Computed values

The C-Se pair (C_S–Se_S) in 2H-MoS2 (2H polytype, at the measured lattice, charge 0, C3v symmetry) was studied in PBEsol, where its ⟨d(C–Mo)⟩ over 3 Mo neighbors of the defect C equals 2.014 Å.